r2SCAN predicts that the (01-12) surface of Ag3CrF6 (R-3c) has a ΔE_CO* (r2SCAN) of -0.97 eV.
r2SCAN gives the (010) surface of Ag2MoO4 (Pnma) (slab: large) a ΔE_CO* (r2SCAN) of -0.68 eV.
r2SCAN predicts that Zn5BeAu3Cu6 (#44) (slab: large) (remark: −0.67 eV on another face) has a ΔE_CO* (r2SCAN) of -1.06 eV.
r2SCAN predicts that the (001) surface of Zr2RuPd2Pb2 (I4/mmm) (slab: large) has a ΔE_CO* (r2SCAN) of -0.05 eV.
r2SCAN gives the (001) surface of Ru4Zn2Si3 (I4/mmm) (slab: large) a ΔE_CO* (r2SCAN) of -0.62 eV.
r2SCAN predicts that the (011) surface of ZrBeF6 (#62) has a ΔE_CO* (r2SCAN) of -0.38 eV.
r2SCAN predicts that AlGaNi2Si (#156) (slab: large) (remark: −1.44 eV and −1.32 eV on other faces) has a ΔE_CO* (r2SCAN) of -1.24 eV.
r2SCAN gives ZrHf5C6 (#12) a ΔE_CO* (r2SCAN) of -1.60 eV.